DFT results

crystal  space group  functional  remark  bulk modulus B_0 [GPa]
Y3AlSe2  Immm  DFT-PBEsol  -  72
Ni2CuAl4  C2/m  DFT-PBEsol  -  136
Hf3ZrN3  R3m  SevenNet-0 (machine-learned potential)  -  189
Hf2In4Ga  P4/mbm  PET-OMAD-S (machine-learned potential)  -  81
BaSr3Cu4O8  Cm  MACE-MPA-0 (machine-learned potential)  -  83
ordered In0.6Al0.4P  C2/m  DFT-PBEsol  -  92
Sc5GeTe4  I4/m  DFT-PBEsol  -  70
Au5Cu4  I4/mmm  SevenNet-0 (machine-learned potential)  -  141
Sc4ZrCu5  P4/mmm  MACE-MPA-0 (machine-learned potential)  -  84
Hf3C  P6322  DFT-r2SCAN  -  150
Pd5Pt7Al4  Amm2  EAM (force field)  doubtful  224
ordered TiSi0.5Ge1.5  Pm  DFT-PBEsol  -  125
AlB2PAs2  Imm2  PET-OMat-S+D3(BJ) (machine-learned potential)  -  114
Cd2Zn3Hg3S2Te6  C2  Stillinger-Weber (force field)  -  53
FeCo2Pt5Ni2  P4/mmm  DFT-PBEsol  -  249
HfZr2CoNi2Al3  Amm2  DFT-PBEsol  -  152
Ba2TiSnO6  P4/mmm  GAM  -  140
ZnIn2Se3S  Cm  DFT-PBEsol  -  40
Ba2Cu3O5  Cmmm  SevenNet-0 (machine-learned potential)  -  92
Ca4Ir4Ru3Au  P2/m  PET-OMat-S (machine-learned potential)  -  137
Zr4Ag3  I4/mmm  PET-MAD-S 1.6 (machine-learned potential)  -  96
Sc4PdIn3  P4/mmm  DFT-HSE06  -  78
MnCoPtNi6  Cm  PET-OMat-S (machine-learned potential)  -  150
Fe2Pd6Ag  C2/m  EAM (force field)  -  180